Calculated properties

Pb2ZrTiO6 (PZT 50/50) (#99), +1% uniaxial strain along [100]; PBE; c-axis lattice parameter 8.755 Å; crystal density 7.599 g/cm^3; average distance from each atom to its closest neighbor 2.073 Å; shortest Zr–neighbor distance in the first coordination shell 1.955 Å; maximum first-shell bond length around zirconium 2.085 Å; average lateral strain -0.770 %
K5NaSe3 (P-62m); PBEsol (remark: doubtful); c-axis lattice parameter 4.691 Å